formula  space group  theory  remark  result
Ca4Mg3H14 (calcium magnesium hydride)  P-62m  DFT-r2SCAN  signs depend on the cell's orientation  r11 (electronic contribution) 0.16 pm/V
27R-SiC  -  DFT-r2SCAN  signs depend on the cell's orientation  r51 (electronic contribution) 0.52 pm/V; r13 (electronic contribution) 0.54 pm/V; r33 (electronic contribution) -0.82 pm/V; r22 (electronic contribution) -0.08 pm/V
Mg2MoO7Se  P21  DFT-r2SCAN  signs depend on the cell's orientation  r52 (electronic contribution) 0.02 pm/V; r12 (electronic contribution) -0.35 pm/V; r32 (electronic contribution) -0.12 pm/V; r61 (electronic contribution) -0.35 pm/V; r41 (electronic contribution) 0.02 pm/V; r63 (electronic contribution) 0.01 pm/V
YAuSe2 (yttrium gold selenide)  Pmn21  r2SCAN and r2SCAN+rVV10  signs depend on the cell's orientation  r23 (electronic contribution) -1.14 pm/V; r42 (electronic contribution) -1.26 pm/V; r13 (electronic contribution) -0.80 pm/V; r33 (electronic contribution) -0.81 pm/V; r51 (electronic contribution) -0.73 pm/V
Al4SnO7 (aluminum tin oxide)  Pmn21  DFT-r2SCAN  signs depend on the cell's orientation  r33 (electronic contribution) 0.28 pm/V; r42 (electronic contribution) -0.15 pm/V; r13 (electronic contribution) -0.05 pm/V; r51 (electronic contribution) -0.05 pm/V; r23 (electronic contribution) -0.14 pm/V
BaTaNbS6 (barium tantalum niobium sulfide)  P3  r2SCAN and r2SCAN+rVV10  signs depend on the cell's orientation  r33 (electronic contribution) 1.90 pm/V; r11 (electronic contribution) 1.42 pm/V; r51 (electronic contribution) 1.17 pm/V; r13 (electronic contribution) 0.73 pm/V; r22 (electronic contribution) 0.46 pm/V; r41 (electronic contribution) 0.00 pm/V
AlCdSbSe  R3m  r2SCAN and r2SCAN+rVV10  signs depend on the cell's orientation  r51 (electronic contribution) -2.56 pm/V; r22 (electronic contribution) -2.77 pm/V; r13 (electronic contribution) -2.58 pm/V; r33 (electronic contribution) 2.36 pm/V
CuBeGaSe3 (copper beryllium gallium selenide)  Cm  DFT-r2SCAN  signs depend on the cell's orientation  r33 (electronic contribution) -2.23 pm/V; r11 (electronic contribution) 1.66 pm/V; r31 (electronic contribution) -1.43 pm/V; r53 (electronic contribution) -1.46 pm/V; r21 (electronic contribution) -1.15 pm/V; r62 (electronic contribution) -1.09 pm/V